Calculated properties

At the PET-OMat-S (machine-learned potential) level, Ge5SnN8 (I-4) shows a c44 of 115.7 GPa, a ν (Hill average) of 0.287, a Vickers hardness H_V from an empirical formula of 12.28 GPa, a longitudinal wave speed c_L in a polycrystal of 6.887 km s⁻¹, a transverse sound velocity v_t of the polycrystalline aggregate of 3.767 km s⁻¹ and an elastic Debye temperature θ_D of 541.9 K.

At the BLYP level, RbMg2AsSe (I-4m2) (lattice fixed to that of RbCd2AsSe) (remark: doubtful) shows a hole conductivity effective mass (directional harmonic mean) of 1.696 m_e.

At the SevenNet-0 (machine-learned potential) level, PbGe3SSe3 (R3m) (remark: doubtful: it relaxed to a cell whose proportions differ from the given one's by over 8%) shows a c11 of 55.29 GPa, a c12 of 24.62 GPa, a c13 of 19.83 GPa, a c33 of 27.29 GPa and a c44 of 1.79 GPa.

At the PBE+D3(BJ) level, ordered MoSe1.5Te0.5 (P-3m1) shows a volume of 20.8 A^3/atom.

According to vdW-DF-cx, ScInO3 (C2/m) has a hole conductivity effective mass (directional harmonic mean) of 2.551 m_e.

At the DFT-LDA level, VTaO4 (Cmmm) shows a volume of 10.6 A^3/atom.

At the MS2 level, ZrGeO4 (P4/nbm) shows a m_e* of 1.03 m_e.

According to HSE06@PBE, CdZn2S3 (R3) (-1% equibiaxial strain in (0001)) has a calculated VBM–CBM gap of 2.61 eV.